DFT results

adsorbed Al(C2H5)3Cl + adsorbed Cu → adsorbed Al(C2H5)2Cl + adsorbed Cu(C2H5) on Al-terminated θ-CuAl2(001) by harmonic transition-state theory on rev-vdW-DF2 (remark: this method missed its lab check on barriers; the path may rise further; only an estimate, as no saddle converged) => log10 kb (s⁻¹ per site, unit coverages) at 300 °C 4.8
monoclinic hafnium oxide, C_O–C_O, most favourable atomic arrangement for each defect charge by r2SCAN (remark: the supercell may bias an open shell's anisotropy; not checked against measurements) => lowest principal value of the elastic dipole tensor for q = +1, EF = E_VBM (positive = expansive) -2.1 eV, intermediate principal value of the elastic dipole tensor (positive = expansive) for charge state +1, Fermi level at the VBM 1.7 eV, largest principal elastic dipole component, q = +1, Fermi level referenced to and set at the VBM (positive sign for lattice dilation) 8.0 eV
scission of chemisorbed Co(PF3) into adsorbed Co and adsorbed PF3 on Si-terminated CoSi2(111) by rev-vdW-DF2 (remark: this method puts whole depositions too far uphill) => reaction energy at infinite separation of the adsorbed species 0.54 eV
non-crystalline SiO2 carrying 4.1 Si-CH3 terminations per nm² of surface, C atom (in CH2O2; bonded to H and 2 O, and to C of the surface) of reacted HCOOH (turned into C2H5O2 (with CH3 from the slab, on Si)), surface coverage 0.69 nm⁻² by r2SCAN ΔSCF on r2SCAN+rVV10 geometries (remark: not checked against measurements; one small patch, and a learned potential made the glass; other products may be lower) => C 1s XPS peak shift on the binding-energy scale (zero at C bonded to H and 2 O in gas-phase HCOOH) -2.47 eV, initial-state part of the C 1s shift (relative to C bonded to H and 2 O in gaseous HCOOH) -0.79 eV, final-state (screening) part of the C 1s shift (relative to C bonded to H and 2 O in gaseous HCOOH) -1.68 eV
amorphous Ta2O5 at a coverage of 4.7 OH/nm² after conversion of one O-H* site to O-Ru(EtCp)* by Ru(EtCp)₂ with release of EtCpH, reaction Ru(EtCp)* + H2 → RuH(EtCp)* + H* (with that H on an atom that held the fragment), at a gas pressure of 10 Pa, in a 1.27 nm² simulation cell by transition-state theory on rev-vdW-DF2//r2SCAN+rVV10 (remark: not checked against measurements; one patch of a glass that a learned potential made; the adsorbed molecule has a nearly broken bond; the slab has a lower form) => activation energy of the reaction from the adsorbed state, from the local Arrhenius slope at 250 °C 1.16 eV, log10(k/s⁻¹) from the adsorbed state at 250 °C 1.8, log10 of the site-normalized forward reaction rate in s⁻¹ at 250 °C, treating the reaction as irreversible -5.8
elementary step WOCl2* + * → WCl2* + O* on tetragonal WSi2(112) with Si termination by harmonic transition-state theory on rev-vdW-DF2 (remark: this method missed its lab check on barriers) => log10 of the forward rate constant in s⁻¹ at 200 °C 6.6, log10 of the forward rate constant in s⁻¹ at 300 °C 7.7, log10 of the forward rate constant in s⁻¹ at 400 °C 8.4
In-Ga-O in the amorphous phase (In:Ga at. ratio 3:1), In atom (bonded to 5 O at 2.05 to 2.20 Å), quenched sample no. 3, free of defects by r2SCAN with semicore states (remark: such values missed their lab check, which had only other elements; a learned potential made the glass) => ¹¹⁵In quadrupole coupling C_Q (eQV_zz/h) -269 MHz
a-InGaZnO4 with 6.9 OH/nm², reaction O-H* + O-Mg(C5H5)* → (O)2Mg* + CpH (later ligand exchange; following O-H* + MgCp2 → O-Mg(C5H5)* + CpH; the grafted Mg is bonded to one O and one OH of the surface), A = 1.16 nm² per surface cell by RPBE//r2SCAN+rVV10 (remark: not checked against measurements; one patch of a glass that a learned potential made) => overall reaction energy to separated products, best site found 0.02 eV
dissociative electron capture by gaseous TaClBr to give TaBr⁻ and atomic chlorine by r2SCAN-D4//ωB97X-D3(BJ) (remark: not checked against measurements; includes a large, rough spin-orbit shift; a ground state's spin is unsure) => 0 K thermochemical threshold energy 4.09 eV
gas-phase insertion reaction of GeH2 with SiH4 giving GeH3SiH3 by transition-state theory with Eckart tunneling on ωB97M-V//ωB97X-D3(BJ) (remark: this method missed its lab check on rates; overstated, as the saddle lies below the reactants; may be far slower at low pressure) => common logarithm of the high-pressure limiting rate coefficient in cm³ molecule⁻¹ s⁻¹ at 100 °C -11.5, common logarithm of the high-pressure limiting rate coefficient in cm³ molecule⁻¹ s⁻¹ at 200 °C -11.6, common logarithm of the high-pressure limiting rate coefficient in cm³ molecule⁻¹ s⁻¹ at 300 °C -11.7, common logarithm of the high-pressure limiting rate coefficient in cm³ molecule⁻¹ s⁻¹ at 400 °C -11.6
amorphous indium gallium zinc oxide with an atomic ratio of In:Ga:Zn = 2:2:1, In atom (bonded to 6 O; 2.64 Å from the defect) at interstitial H (charge +1; as a hydroxyl; nearest metals In at 2.3 Å, In at 2.6 Å, In at 2.7 Å, In at 2.7 Å and Ga at 3.0 Å) by r2SCAN (remark: not checked against measurements; a learned potential made the glass; includes a lasting rearrangement of the glass; without the cell's charged background, about 0.2 eV higher per unit of positive charge; with the core hole its sign may differ) => initial-state contribution to the In 1s binding energy shift from the average over In atoms in the defect-free film -0.06 eV, ΔEB(In 1s, initial state) with respect to the same site in the defect-free cell 0.19 eV
C2(ads) on Ru(10-15) by rev-vdW-DF2 => Bader net charge Q_ads -0.92 e, adsorption-induced work function change at a coverage of one adsorbate per 1.35 nm² 0.11 eV, highest adsorbate normal-mode frequency (harmonic approximation) 1299 1/cm
gas-phase dissociative electron attachment e⁻ + Ru(allyl)I(CO)2 → Ru(allyl)(CO)2⁻ + I by B2GP-PLYP-D3(BJ)//ωB97X-D3(BJ) (remark: not checked against measurements) => 0 K thermochemical threshold energy 0.10 eV
gaseous GaCl(OH)⁺, singlet, cation of: chloro(hydroxo)gallium by ωB97X-D3(BJ) => q_Hirshfeld(Ga) 0.99 e, q_Hirshfeld(Cl) 0.06 e, Hirshfeld charge on the OH ligand -0.04 e
the reaction MoO2Cl2(g) + 3 CH3CH2OH(g) → Mo(s) + 3 CH3CHO(g) + 2 HCl(g) + 2 H2O(g) by RPBE//rev-vdW-DF2 (remark: this method missed its lab check, putting depositions too far uphill) => E_elec(products) − E_elec(reactants) 3.06 eV, Gibbs reaction energy at 200 °C, all gases at 1 bar each 0.55 eV, Gibbs reaction energy at 300 °C, all gases at 1 bar each 0.12 eV, Gibbs reaction energy at 400 °C, all gases at 1 bar each -0.32 eV
gaseous GeCl4(py), name: tetrachloro(pyridine)germanium by r2SCAN-D4//ωB97X-D3(BJ) (remark: not checked against measurements) => vertical ionisation energy (VIE) 9.46 eV, vertical first electron affinity 0.89 eV, EA (adiabatic, anion made up of loosely associated fragments) 2.22 eV, vertical photodetachment energy of the anion (loosely associated fragments) 3.87 eV
gaseous TiF4(NH3), name: amminetetrafluorotitanium by r2SCAN-D4//ωB97X-D3(BJ) (remark: not checked against measurements) => vertical ionisation energy (VIE) 11.99 eV, adiabatic ionization energy (AIE) with the cation as a loose complex of fragments 10.17 eV, vertical first electron affinity 0.30 eV, adiabatic electron affinity 0.61 eV, anion VDE 1.40 eV
otherwise H-covered Si(001)-2×1, reaction P(SiH3)3(g) → P(SiH3)2* + SiH3* (dissociative adsorption) at the two atoms of one dimer (bare Si and bare Si), 2.36 nm² cell by HSE06-D3(BJ)//r2SCAN+rVV10 with a ωB97M-V cluster correction (remark: r2SCAN+rVV10 missed its lab check on barriers) => Ea (relative to the adsorbed state) 0.47 eV, apparent activation energy (TS relative to the separated reactants) -1.14 eV, Ea,rev 1.73 eV
wet-etch step in which aqueous OH⁻ breaks the Si-Sn bond of the SiGeSn cluster model Si(OH)3-SnH3, associative attack at 1 molar etchant, with 3 more water molecules included explicitly by LC-ωPBE-D3(BJ)/SMD//B3LYP-D4 (remark: this method missed its lab check; the change with temperature is unreliable) => log10 of the Eyring rate constant per bond (s⁻¹) at 80 °C and 1 M etchant 4.7
zinc-blende BP in F-43m, interstitial Ta by DD-RSH-CAM (remark: a lower state may be missing; this method missed its lab check) => lowest stable charge state q -1 e
gaseous LaCl3(AsH3), name: (arsine)trichlorolanthanum by binary-encounter-Bethe (BEB) theory on Hartree-Fock orbitals with an ωB97M-V threshold (remark: not checked against measurements; Hartree-Fock's electronic state may differ from DFT's) => total electron-impact ionization cross section Q_ion(100 eV) 18.1 Å², total electron-impact ionization cross section Q_ion(200 eV) 13.8 Å², total electron-impact ionization cross section Q_ion(500 eV) 7.84 Å², total electron-impact ionization cross section Q_ion(1000 eV) 4.68 Å²
hydroxylated α-Al2O3(0001), with 5.1 terminal OH and 5.1 bridging OH per nm², surface Al atom (bonded to 6 O; 3.3 Å below the surface's top heavy atom; one of 14 alike) by PBEsol ΔSCF on r2SCAN+rVV10 geometries => Al 2p3/2 chemical shift referenced to the substrate's own Al 2p3/2 line -0.24 eV
amorphous Si3N4 with 4.3 NH2 and 4.3 NH per nm², with adsorbed HBr, molecular adsorption, coverage 0.86 nm⁻² by RPBE-D3//r2SCAN+rVV10 (remark: not checked against measurements; one small patch, and a learned potential made the glass; the surface is metastable, as it has a lower form; at best metastable, as a reacted form is lower in r2SCAN+rVV10) => adsorption energy (negative if bound) -0.35 eV
gaseous Mo(N2), name: (dinitrogen)molybdenum by ωB97X-D3(BJ) => zero-point energy 0.159 eV
cubic iridium in No. 225, N trapped at a vacancy, nitrogen with 3 Ir in its first coordination shell by r2SCAN (remark: rough, from a coarse k-mesh) => relaxation volume ΔV_rel -0.1 Å³
gaseous (CF3)2CO, name: hexafluoroacetone by CCSD(T)//ωB97X-D3(BJ) (remark: not checked against measurements) => vertical first electron affinity 0.42 eV, anion VDE 1.95 eV
one copper atom on free-standing graphene with a six-atom hole (one ring) whose 6 rim atoms are replaced by oxygen by RPBE on r2SCAN+rVV10 geometries (remark: the same calculation in r2SCAN+rVV10 missed its lab check) => adsorption energy at the most stable site, relative to the isolated atom (positive = bound) -0.02 eV, relative energy of the permeation transition state (reference: isolated atom) 0.48 eV, ΔE at the most stable site, relative to an adatom on the defect-free sheet -0.08 eV, relative energy of the pass-through transition state (zero: adatom on pristine sheet) 0.37 eV
amorphous C96H54 (a-C:H, [H] = 36 at.%), one triplet O2 molecule, energetically preferred site in one glass model, centered 2.63 Å from the nearest atom of the unperturbed network, closest approach O–H at 2.55 Å by rev-vdW-DF2 on r2SCAN+rVV10 geometries (remark: not checked against measurements; the glass is a bond-switching model; the search can miss sites where the gas takes an electron or reacts; another electronic state may be lower) => E_sol (vs. free gas, < 0 if bound) -0.33 eV
N2 adsorbed on Mo/Si-terminated tetragonal MoSi2(110) by detailed balance with unit sticking on RPBE//rev-vdW-DF2 (remark: the same calculation in rev-vdW-DF2 missed its lab check on binding energies) => log10 of the desorption rate constant in s⁻¹ at 200 °C 9.9, log10 of the desorption rate constant in s⁻¹ at 300 °C 10.8, log10 of the desorption rate constant in s⁻¹ at 400 °C 11.4
amorphous In-Zn oxide (In:Zn = 1:2), O atom (neighbours Zn at 1.94 Å (which has 4 O), Zn at 1.95 Å (4 O), Zn at 2.02 Å (4 O), In at 2.30 Å (4 O); 3.5 Å from the defect) at an O vacancy (charge +1; the missing O was bonded to 1 In and 3 Zn; nearest metals In at 2.2 Å, Zn at 2.4 Å, Zn at 2.5 Å, Zn at 2.6 Å and Zn at 3.3 Å) by LAK on r2SCAN geometries (remark: a learned potential made the glass; the structure isn't a minimum in HSE06; it may ionize in a larger cell; this form is never the stable one in HSE06) => s-projected atomic spin population (PAW sphere) 0.007 electrons, spin-up minus spin-down p occupancy of the atom's PAW sphere 0.067 electrons
Hf-doped InGaZnO4 (R3m, 6.25% of Zn sites, 7.7×10²⁰ cm⁻³), crystal with separate Ga and Zn layers, neutral dopants in a periodic supercell, undoped r2SCAN lattice parameters, without SOC by LAK on r2SCAN geometries (remark: not checked against measurements) => electron Fermi energy (EF − Ec) with the donors replaced by host atoms and their electrons compensated by jellium 1.390 eV
cubic rhodium silicide in No. 198, free-standing 0.54 nm thick (111) film, thickness: 8 atomic layers, surfaces: nonequivalent, top termination: Rh, cut 0.81 Å above the next Si layer by PBEsol on rescaled r2SCAN geometries (remark: this method missed its lab check on elements' work functions) => WF (avg. of top and bottom faces) 4.91 eV